DFT results

| Crystal | Space group | Case | Theory | Frequency below which heat is carried in 100 nm grains (50%) [cm-1] | Frequency below which heat is carried in 100 nm grains (90%) [cm-1] |
|---|---|---|---|---|---|
| CuSbAs2 | I-42d | T = 300 K | r2SCAN+rVV10 | 56 | 105 |
| Hg2Zn2OF6 | Fd-3m | T = 300 K | r²SCAN | 48 | 256 |